{"formula": "Ti2VO6", "sg": "P4_2/mnm", "case": "neutral H interstitial defect (H_i), cell size N_atoms = 36", "xc": "r2SCAN0", "remark": "doubtful", "theoretical widest gap near the Fermi level [eV]": 2.207}
{"formula": "BaUSi2O8", "sg": "Cmcm", "case": "neutral vacant O site (VO) (site 3 of 5), cell size N_atoms = 24", "xc": "PBEsol+SOC", "remark": "doubtful: the moment doesn't fit the electron count, so bands are partly filled on this k-mesh", "theoretical widest gap near the Fermi level [eV]": 2.040, "theoretical gap between filled and empty levels [eV]": 0.000}
{"formula": "AuCu2(001) slab", "sg": "I4_1/amd", "case": "11.5 Å thick film", "xc": "r2SCAN+rVV10+SOC", "work function [eV]": 4.93}
{"formula": "Ti3CuZn2", "sg": "P4/mmm", "case": "neutral H interstitial defect (H_i), 24-atom simulation cell, with respect to the elemental phases", "xc": "HSE06 hybrid DFT", "remark": "doubtful: it includes the strain energy of another functional's geometry", "defect formation energy [eV]": -0.60}
{"formula": "Pb2TiSnO6", "sg": "R3", "case": "Bi substituting for Pb (BiPb) (site 2 of 2), substituted fraction x = 1/8", "xc": "r2SCAN meta-GGA", "net spin moment of the cell [μB]": 1, "largest spin moment on one atom [μB]": 0.203}
{"formula": "ErH3O3(0001) slab", "sg": "P6_3/m", "case": "7.0 Å thick film", "xc": "r2SCAN meta-GGA", "remark": "not the ground state", "electron affinity [eV]": 2.12}
{"formula": "Fr8Hg2As3P", "sg": "Pm", "xc": "r2SCAN meta-GGA", "energy of mixing from Fr4HgP2 and Fr4HgAs2 in the R-3m structure [meV/atom]": 0.417}
{"formula": "CaLa2Zn", "sg": "Immm", "xc": "HSE06 hybrid DFT", "density of states within about 0.2 eV of the Fermi level [states/eV per atom]": 0.701, "mean Fermi velocity [10⁵ m/s]": 4.186}
{"formula": "Sc2C", "sg": "P-3m1", "xc": "HSEsol", "density of states within about 0.4 eV of the Fermi level [states/eV per atom]": 0.560}
{"formula": "HfTi3Zn8", "sg": "P3m1", "case": "neutral Zn vacancy (site 3 of 4), 36-atom cell", "xc": "r2SCAN meta-GGA", "mean outward shift of the defect site's first shell of neighbours [Å]": -0.025, "largest shift of a host atom [Å]": 0.127}
{"formula": "LuSn2", "case": "(001) surface slab, around 8 Å in thickness", "xc": "r2SCAN meta-GGA", "theoretical band gap [eV]": 0.00}
{"formula": "Ti2V2Ir", "sg": "I4/mmm", "xc": "OFR2", "density of states within about 0.2 eV of the Fermi level [states/eV per atom]": 1.003}
{"formula": "MoRh2Co", "sg": "I4/mmm", "case": "neutral vacant Mo site (VMo), 32-atom simulation cell, with respect to the elemental phases", "xc": "PET-OMat-S (machine-learned potential)", "defect formation energy [eV]": 2.77}
{"formula": "MgTaRh2(110) slab", "sg": "P4/mmm", "case": "6.4 Å thick film", "xc": "MACE-MPA-0 (machine-learned potential)", "surface energy [J/m²]": 1.70}
{"formula": "Bi2O2Se", "sg": "I4/mmm", "case": "Re substituting for Bi, 1 in 18", "xc": "DFT-LDA", "net spin moment of the cell [μB]": 1.927, "largest spin moment on one atom [μB]": 1.365}
{"formula": "GaAl3As2PBi", "sg": "Cm", "xc": "r2SCAN meta-GGA", "bulk modulus [GPa]": 68}